{"formula": "VFe3Si2", "sg": "P-3m1, no. 164", "xc": "DFT-r2SCAN", "field gradient Vzz (V) [×10²¹ V/m²]": 0.11, "field gradient's asymmetry (V)": 0.01, "quadrupole coupling size (V) [MHz]": 0.141, "highest NQR line (V) [MHz]": 0.030}
{"formula": "Cs2NaZrBr6", "sg": "Fm-3m, no. 225", "xc": "r2SCAN+rVV10", "field gradient Vzz (Cs) [×10²¹ V/m²]": -1.03, "field gradient's asymmetry (Cs)": 0.27, "quadrupole coupling size (Cs) [MHz]": 0.085, "highest NQR line (Cs) [MHz]": 0.018, "field gradient Vzz (Na) [×10²¹ V/m²]": -0.072, "field gradient's asymmetry (Na)": 0.09}
{"formula": "Ta3B2", "sg": "P4/mbm", "xc": "DFT-r2SCAN", "field gradient Vzz (B) [×10²¹ V/m²]": -0.21, "field gradient's asymmetry (B)": 0.97, "quadrupole coupling size (B) [MHz]": 0.201, "highest NQR line (B) [MHz]": 0.115}
{"formula": "Ca2PdZn3Ge4", "sg": "P-4m2, no. 115", "xc": "DFT-r2SCAN", "field gradient Vzz (Ca) [×10²¹ V/m²]": 0.71, "field gradient's asymmetry (Ca)": 0.73, "quadrupole coupling size (Ca) [MHz]": 0.697, "highest NQR line (Ca) [MHz]": 0.141, "field gradient Vzz (Pd) [×10²¹ V/m²]": -0.36, "field gradient's asymmetry (Pd)": 0.00}
{"formula": "AmSiF7", "sg": "P21", "xc": "DFT-r2SCAN", "field gradient Vzz (Si) [×10²¹ V/m²]": -0.148, "field gradient's asymmetry (Si)": 0.72}
{"formula": "Mg3Ag2Al", "sg": "Fd-3m, no. 227", "xc": "DFT-r2SCAN", "field gradient Vzz (Mg) [×10²¹ V/m²]": -1.23, "field gradient's asymmetry (Mg)": 0.27, "quadrupole coupling size (Mg) [MHz]": 5.90, "highest NQR line (Mg) [MHz]": 1.74, "field gradient Vzz (Ag) [×10²¹ V/m²]": 0.31, "field gradient's asymmetry (Ag)": 0.00}
{"formula": "LiMn3Se2S4", "sg": "P-3m1, no. 164", "xc": "r2SCAN+rVV10", "field gradient Vzz (Li) [×10²¹ V/m²]": 0.01, "field gradient Vzz (Se) [×10²¹ V/m²]": -3.12, "field gradient's asymmetry (Se)": 0.00}
{"formula": "Sr2AgAu6Al", "sg": "C2/m, no. 12", "xc": "DFT-r2SCAN", "field gradient Vzz (Sr) [×10²¹ V/m²]": 1.50, "field gradient's asymmetry (Sr)": 0.04, "quadrupole coupling size (Sr) [MHz]": 11.1, "highest NQR line (Sr) [MHz]": 1.85, "field gradient Vzz (Ag) [×10²¹ V/m²]": -12.5, "field gradient's asymmetry (Ag)": 0.46}